ωB97M-V//r2SCAN+rVV10 gives tetrakis(dimethylamido)hafnium adsorbed on a full inhibitor layer of (diethylamino)trimethylsilane (bound by SiMe3(NEt2) + H* → SiC3H9* + C4H11N; 2.5 per nm²) on amorphous HfO2 with 6.7 OH per nm² (1.19 nm² cell) (remark: not checked against measurements; one patch of a glass that a learned potential made) a non-dissociative adsorption energy (negative if bound) of -1.02 eV.